Compound, Symmetry, Case, Theory, Remark, Result
Ba4As2HBr, "R-3m, No. 166", "+3% biaxial strain in the (0001) plane, other dimensions held", SevenNet-0 (machine-learned potential), doubtful: it relaxed to a cell whose proportions differ from the given one's by over 8%, "energy relative to the unstrained cell 13.71 meV/atom; mean in-plane stress, positive in tension 2.076 GPa"
AlNiCoNb, "F-43m, No. 216", -1% uniaxial strain along [111], HSE06, doubtful, "energy relative to the unstrained cell 1.348 meV/atom; uniaxial stress, positive in tension -3.255 GPa"
B3NP2, Imm2, -1.5% uniaxial strain along [010], LDA, -, "energy relative to the unstrained cell 3.317 meV/atom; uniaxial stress, positive in tension -7.635 GPa"
AlZnAsS, "R3m, No. 160", -1.2% biaxial strain in the (0001) plane, MS-B86bl, -, "energy relative to the unstrained cell 2.924 meV/atom; mean in-plane stress, positive in tension -1.914 GPa"
MnCo2Al, Fm-3m, -1.2% biaxial strain in the (111) plane, CHGNet 0.3.0 (machine-learned potential), -, "energy relative to the unstrained cell 3.389 meV/atom; mean in-plane stress, positive in tension -3.895 GPa"
Cs3NaMoWO8, P3m1, -1% biaxial strain in the (0001) plane, PET-MAD-S 1.6 (machine-learned potential), -, "energy relative to the unstrained cell 0.871 meV/atom; mean in-plane stress, positive in tension -0.693 GPa"
Al3InPSb3, "R3m, No. 160", -3% uniaxial strain along [11-20], PET-OMAD-S+D3(BJ) (machine-learned potential), -, "energy relative to the unstrained cell 5.935 meV/atom; uniaxial stress, positive in tension -2.325 GPa"
cubic CdSe, "F-43m, No. 216", -2.4% uniaxial strain along [111], PET-OMat-S (machine-learned potential), -, "energy relative to the unstrained cell 2.983 meV/atom; uniaxial stress, positive in tension -1.327 GPa"